{"compound": "Sr2Au2PAs", "space_group": "P-6m2", "system": "(11-20) surface, 4.4 Å film", "method": "TASK", "ionisation energy [eV]": 3.3}
{"compound": "Ge2Sb2Se5", "space_group": "P-3m1", "system": "two-dimensional crystal, 1 monolayer", "method": "HSE06@PBE", "ionisation energy [eV]": 5.4}
{"compound": "Cs2KRhCl6(1 1 0) surface", "space_group": "Fm-3m", "system": "thickness t = 7.4 Å", "method": "DFT-LDA", "ionisation energy [eV]": 5.4}
{"compound": "ordered InSe0.75S0.25", "system": "two-dimensional crystal", "method": "rSCAN", "remark": "doubtful", "ionisation energy [eV]": 6.3}
{"compound": "SrSeO3(0 0 1) surface", "space_group": "P2_1/m", "system": "thickness t = 18.7 Å", "method": "HSE06 hybrid DFT", "ionisation energy [eV]": 6.4}
{"compound": "Sr2FeTaO6(0 1 0) surface", "space_group": "P2_1/c", "system": "thickness t = 11.2 Å", "method": "r2SCAN+rVV10", "remark": "not the ground state", "ionisation energy [eV]": 5.2}
{"compound": "wolframite-type NiWO4(0 1 0) surface", "system": "thickness t = 5.6 Å", "method": "r2SCAN+rVV10", "remark": "not the ground state", "ionisation energy [eV]": 8.1}
{"compound": "ZnAlNO(1 0 0) surface", "space_group": "Pca2_1", "system": "thickness t = 8.2 Å", "method": "HSE06 hybrid DFT", "ionisation energy [eV]": 6.2}
{"compound": "HgS", "space_group": "Pmmn", "system": "(100) surface, 8.4 Å film", "method": "HSE06 hybrid DFT", "ionisation energy [eV]": 6.3, "experiment": "HgS (phase not stated): ionisation energy = 5.9 eV (photoelectric threshold)"}
{"compound": "Sc2CS", "space_group": "P63/mmc", "system": "(11-20) surface, 3.4 Å film", "method": "HSE06 hybrid DFT", "ionisation energy [eV]": 4.6}
{"compound": "PbSnTe2", "space_group": "Amm2", "system": "two-dimensional crystal, 3-layer", "method": "rSCAN", "remark": "doubtful", "ionisation energy [eV]": 3.6}
{"compound": "stannite Cu2HgSiTe4(1 0 0) surface", "space_group": "I-42m", "system": "thickness t = 12.2 Å", "method": "DFT-LDA", "ionisation energy [eV]": 4.6}
{"compound": "Al2PN", "space_group": "Cm", "system": "(010) surface, 10.4 Å film", "method": "HSE06@PBE", "ionisation energy [eV]": 6.2}
{"compound": "Hg2ZnSeTe2(0 1 0) surface", "space_group": "Cm", "system": "thickness t = 8.8 Å", "method": "HSE03", "ionisation energy [eV]": 5.6}
{"compound": "InAs", "space_group": "P42/mnm", "system": "(001) surface, 6.5 Å film", "method": "mTASK", "ionisation energy [eV]": 4.9, "experiment": "InAs (F-43m): ionisation energy = 5.31 eV (photothreshold)"}
{"compound": "ZrTeHI", "system": "Sb substituting for Te in a sheet, on 1 of 9 sublattice sites", "method": "HSE06 hybrid DFT", "remark": "doubtful", "ionisation energy [eV]": 4.3}
{"compound": "PbO2(0 1 0) surface", "space_group": "Pnnm", "system": "thickness t = 12.5 Å", "method": "DFT-LDA", "ionisation energy [eV]": 8.1}
{"compound": "KBiSSe(11-20) surface", "space_group": "R3m", "system": "thickness t = 10.4 Å", "method": "WC", "ionisation energy [eV]": 4.5}
{"compound": "Pb4CdS5(0 1 0) surface", "space_group": "Immm", "system": "thickness t = 11.7 Å", "method": "DFT-LDA", "ionisation energy [eV]": 4.6}
{"compound": "Mg2GeO4(0 0 1) surface", "space_group": "Fddd", "system": "thickness t = 8.1 Å", "method": "vdW-DF2", "ionisation energy [eV]": 7.1}
{"compound": "beta-BiFeO3", "space_group": "Pnma", "system": "(100) surface, 11.1 Å film", "method": "r2SCAN meta-GGA", "remark": "not the ground state", "ionisation energy [eV]": 5.3}
{"compound": "KAgSe(1 0 0) surface", "space_group": "P4/nmm", "system": "thickness t = 13.3 Å", "method": "r2SCAN+D3(BJ)-ATM", "ionisation energy [eV]": 3.6}
{"compound": "BiSb2GaSe6", "system": "neutral Sb vacancy (5-fold site) in a sheet, 20-atom cell", "method": "r2SCAN meta-GGA", "remark": "doubtful", "ionisation energy [eV]": 5.9}
{"compound": "FeAsO4(1 0 0) surface", "space_group": "Pmn2_1", "system": "thickness t = 11.6 Å", "method": "r2SCAN meta-GGA", "remark": "not the ground state", "ionisation energy [eV]": 7.6}
{"compound": "Ra2GeO4", "space_group": "I4/mmm", "system": "(001) surface, 13.3 Å film", "method": "GGA-PBEsol", "ionisation energy [eV]": 2.9}
{"compound": "Hf2TiS4Se2", "system": "sheet", "method": "TPSS", "ionisation energy [eV]": 5.9}
{"compound": "Cd5S2Se3", "space_group": "I-4m2", "system": "(100) surface, 4.2 Å film", "method": "HSE06 hybrid DFT", "ionisation energy [eV]": 6.3}
{"compound": "ordered Hf0.5Ti0.5S2(1 0 0) surface", "space_group": "P2_1", "system": "thickness t = 11.6 Å", "method": "r2SCAN meta-GGA", "ionisation energy [eV]": 6.3}
{"compound": "ordered In0.5Al0.5Se(11-20) surface", "space_group": "R3m", "system": "thickness t = 7.4 Å", "method": "GGA-PBEsol", "ionisation energy [eV]": 5.3}
{"compound": "AsP", "space_group": "C2/m", "system": "two-dimensional crystal, 2-layer", "method": "mBEEF", "ionisation energy [eV]": 5.7}
{"compound": "Ti2GeO6", "space_group": "C2/c", "system": "(001) surface, 10.1 Å film", "method": "HSE06 hybrid DFT", "ionisation energy [eV]": 8.6}
{"compound": "Pt3NiO8", "system": "two-dimensional crystal", "method": "r2SCAN meta-GGA", "ionisation energy [eV]": 7.6}